First-principles data

When B2MgS2Se2 (space group Cm) is calculated with r²SCAN+D3(BJ)-ATM (remark: doubtful), the hole mass (harmonic mean over directions) is 0.629 m_e.
We ran PBEsol on Pb3SnTe4 (space group R-3m) and found that its volume is 33 Å³ per atom.